The reaction Sn* + F* + NH3(g) → Sn(NH2)* + HF(g) at a top Sn atom (originally bonded to 5 O and 1 F) on fluorinated rutile SnO₂(110) surface with F coverage of 9.3 nm⁻² (1.29 nm² cell) was studied in HSE06-D3(BJ)//r2SCAN+rVV10 (remark: not checked against measurements; a state may be metastable; sensitive to the slab's thickness), where its reaction energy of ligand uptake equals 0.24 eV.
The reaction Co* + Cl* + C2H6(g) → Co(C2H5)* + HCl(g) at the added Co atom (originally bonded to 4 Cl) on (101̄4) surface of CoCl₂ with one extra CoCl₂ unit (1.49 nm² cell) was studied in rev-vdW-DF2//r2SCAN+rVV10 (remark: not checked against measurements; another spin state is close in energy; its electronic state is in doubt), where its reaction energy of ligand uptake equals 0.95 eV.
The reaction Ga* + F* + Hacnac(g) → Ga(acnac)* + HF(g) (acnac = 4-iminopent-2-en-2-olate) at a top Ga atom (originally bonded to 5 F) on GaF₃(011̄2) at its fivefold site (2.01 nm² cell) was studied in RPBE//r2SCAN+rVV10 (remark: not checked against measurements), where its reaction energy of ligand uptake equals -0.25 eV.
Within r2SCAN+rVV10, the reaction Hf* + PMe3(g) → Hf(PMe3)* at a top Hf atom (originally bonded to 6 F; already out on the surface, 6.3 Å from its lattice site) on fluorinated monoclinic HfO2(-111), with 18.3 F per nm² (in a rebuilt form of the surface, 1.31 nm² cell) (remark: not checked against measurements; a state may be metastable; the surface has many rebuilt forms, and lower ones may exist; the surface is metastable, as it has a lower form) is found to have a reaction energy of ligand uptake of -1.79 eV.
The reaction Al* + THF(g) → Al(THF)* at a top Al atom (originally bonded to 3 F and 3 O) on fluorinated (0001)-oriented alpha-phase Al₂O₃, fluorine areal density 10.2×10¹⁴ cm⁻² (in a rebuilt form of the surface, 1.37 nm² cell) was studied in HSE06-D3(BJ)//r2SCAN+rVV10 (remark: not checked against measurements; the surface has many rebuilt forms, and lower ones may exist), where its reaction energy of ligand uptake equals -2.25 eV.
Within rev-vdW-DF2//r2SCAN+rVV10, the reaction Zr(Me2amd)2* + F* + H(Me2amd)(g) → Zr(Me2amd)3* + HF(g) (Me2amd = N,N'-dimethylacetamidinate) at a top Zr atom (originally bonded to 6 F) on β-ZrF₄ (1̄11) surface (1.80 nm² cell) (remark: not checked against measurements) is found to have a reaction energy of ligand uptake of 0.08 eV.
Within r2SCAN+rVV10, the reaction Zn(acnac)* + F* + Hacnac(g) → Zn(acnac)2* + HF(g) (acnac = 4-iminopent-2-en-2-olate) at a top Zn atom (originally bonded to 4 F and 1 O) on F-terminated wurtzite ZnO(101̄0) with 11.9 F/nm² (1.34 nm² cell) (remark: not checked against measurements; the surface is metastable, as it has a lower form) is found to have a reaction energy of ligand uptake of -0.57 eV.
Within RPBE//r2SCAN+rVV10, the reaction Sc(OCH3)2* + CH3OH(g) → Sc(OCH3)3* + H* (on O) at a top Sc atom (originally bonded to 5 O) on pristine bixbyite Sc₂O₃(111) surface (1.67 nm² cell) (remark: not checked against measurements; a state may be metastable) is found to have a reaction energy of ligand uptake of -0.41 eV.
The reaction Cu* + SMe2(g) → Cu(SMe2)* at a top Cu atom (originally bonded to 4 Cl) on CuCl₂ (001) surface (1.67 nm² cell) was studied in r2SCAN+rVV10 (remark: not checked against measurements; a lower magnetic state may exist; a state may be metastable), where its reaction energy of ligand uptake equals -0.29 eV.
The reaction Sn(CF3COO)* + F* + CF3COOH(g) → Sn(CF3COO)2* + HF(g) at a top Sn atom (originally bonded to 6 F) on SnF₄ (001) surface (1.65 nm² cell) was studied in rev-vdW-DF2//r2SCAN+rVV10 (remark: not checked against measurements; a state may be metastable), where its reaction energy of ligand uptake equals 0.08 eV.